DFT results

* Ti₃Sn in Pm3̄m, (110)-oriented surface, terminated by a half layer of Ti over TiSn: r²SCAN surface energy 1.76 J m⁻²
* lanthanum diphosphide in Cc, (010)-oriented surface, terminated by La₂P over 2 P, from the bulk band edges: r²SCAN IP 3.31 eV